First-principles data

| Crystal | Symmetry | Theory | Volume per atom [Å3/atom] |
|---|---|---|---|
| CoMnNi2 | No. 10 | SevenNet-l3i5 (machine-learned potential) | 11.1 |